Simulation summary

At the HSE06 hybrid DFT level, RbLiF2 (C2/c) shows a calculated band gap E_g of 8.58 eV.
According to r2SCAN+rVV10, K2PoBr6 (P21/c) has a principal EFG component V_zz at the K site of -0.49 ×10²¹ V/m², a (V_xx − V_yy)/V_zz at the K site of 0.44, a K quadrupolar coupling magnitude of 0.707 MHz, a position of the highest-frequency peak in the potassium NQR spectrum of 0.365 MHz, a principal EFG component V_zz at the Po site of -3.64 ×10²¹ V/m² and a (V_xx − V_yy)/V_zz at the Po site of 0.54.
At the r2SCAN meta-GGA level, Y2ZrIr3 (P63/mmc) shows a 4d-projected local density of states at the Fermi level per eV per yttrium atom of 0.41, a 4d-projected local density of states at the Fermi level per eV per zirconium atom of 0.70 and a 5d-projected local density of states at the Fermi level per eV per iridium atom of 0.24.
At the r2SCAN meta-GGA level, PtSn5 (I4/mcm) shows a reflectance at 450 nm of 70 %, a reflectance at 550 nm of 71 %, a reflectance at 633 nm of 71 % and a reflectance at 650 nm of 71 %.
At the r2SCAN+rVV10 level, Fr2RbScCl6 (Fm-3m) shows a mean atoms-in-molecules (AIM) charge on Fr of 0.90 e, a mean atoms-in-molecules (AIM) charge on Rb of 0.85 e, a mean atoms-in-molecules (AIM) charge on Sc of 2.02 e and a mean atoms-in-molecules (AIM) charge on Cl of -0.78 e.
At the r2SCAN meta-GGA level, RbCrP2S7 (C2) shows a heat of formation of -0.73 eV/atom.
At the r2SCAN+rVV10 level, La3HfAs4 (Cmmm) shows a 5d-projected local density of states at the Fermi level per eV per lanthanum atom of 0.32, a 4f-projected local density of states at the Fermi level per eV per lanthanum atom of 0.061, a 5d-projected local density of states at the Fermi level per eV per hafnium atom of 0.48, a 4s-projected local density of states at the Fermi level per eV per arsenic atom of 0.002 and a 4p-projected local density of states at the Fermi level per eV per arsenic atom of 0.082.
At the r2SCAN meta-GGA level, Ca3Ga8 (Immm) shows an absorptive part of the interband relative permittivity at 0.5 eV of 32, an absorptive part of the interband relative permittivity at 0.75 eV of 34, an absorptive part of the interband relative permittivity at 1 eV of 20, an absorptive part of the interband relative permittivity at 1.25 eV of 14, an absorptive part of the interband relative permittivity at 1.5 eV of 17 and an absorptive part of the interband relative permittivity at 2 eV of 28.